AM05 predicts that Bi2RbKS4 [C2] has an average volume per atom of 31.7 Å^3/atom.
HSEsol gives GaIn3PSb3 [Pm] an average volume per atom of 30.1 Å^3/atom.
PET-OMat-S (machine-learned potential) predicts that InNi9Sb2 [P-3m1] has an average volume per atom of 12.9 Å^3/atom.
HSE06 gives K2SiCl6 [Fm-3m] an average volume per atom of 26.0 Å^3/atom.
rMS-RPBEl gives AlGaCu2Se2S2 [P1] an average volume per atom of 20.4 Å^3/atom.
PBEsol gives Ag3Ni [P4/mmm] an average volume per atom of 15.0 Å^3/atom.
r²SCAN gives RuNb3 [Pm-3n] an average volume per atom of 17.0 Å^3/atom.
r2SCAN+rVV10 predicts that NiPtHf2 [Amm2] has an average volume per atom of 17.3 Å^3/atom.
optB86b-vdW predicts that HfTi2C [P6_3/mmc] has an average volume per atom of 15.1 Å^3/atom.
r²SCAN predicts that AlGa2As3 [P3m1] ((0001) in-plane biaxial strain of +2.4%) has an average volume per atom of 23.7 Å^3/atom.
PBEsol gives Na2In3Br5 [C2/m] an average volume per atom of 30.9 Å^3/atom.
PET-OMat-S (machine-learned potential) predicts that TaNb2VC4 [Pmm2] has an average volume per atom of 10.9 Å^3/atom.